DFT results

## Hf1 S8 Sn2 Zr1, two-dimensional crystal
LDA results
CBM depth below vacuum: 5.61 eV

## Ag1 Pt7 in Fm-3m, cubic
PET-OMat-S (machine-learned potential) results
ΔEf: -0.01 eV/atom